Calculated properties

formula	system	functional	remark	Arrhenius activation energy of molecular desorption (400 °C) [eV]	log10 of the prefactor of molecular desorption in s⁻¹ (400 °C)	log10 of the rate constant of molecular desorption in s⁻¹ (250 °C)	log10 of the rate constant of molecular desorption in s⁻¹ (400 °C)	log10 of the rate constant of molecular desorption in s⁻¹ (550 °C)
amorphous Si3N4 surface with 4.3 NH2 nm⁻² and 4.3 NH nm⁻²	MoCl5 adsorbed on a full inhibitor layer of CF3COOH (bound by CF3COOH + NH2* → C2O2F3* + NH3; 3.4 per nm²), less one molecule per cell,, in-plane cell area 1.16 nm²	transition-state theory on r2SCAN+rVV10	not checked against measurements; one patch of a glass that a learned potential made; the slab has a lower form; with estimated vibrations	1.11	18.1	7.4	9.8	11.3